With r2SCAN with spin–orbit coupling, we obtain for trigonal RhHgNaF6 in No. 163 a spin-splitting energy ΔE (VB) of 0.00 meV, a VB spin-splitting coefficient α of 0.00 eV Å, a spin-orbit-induced spin splitting in the conduction band of 0.00 meV and a spin-splitting strength α in the conduction band of 0.00 eV Å.
Calculations on orthorhombic PdSe8Cl2 in No. 61 with r2SCAN with spin–orbit coupling yield a spin-splitting energy ΔE (VB) of 0.00 meV, a VB spin-splitting coefficient α of 0.00 eV Å, a spin-orbit-induced spin splitting in the conduction band of 0.00 meV and a spin-splitting strength α in the conduction band of 0.00 eV Å.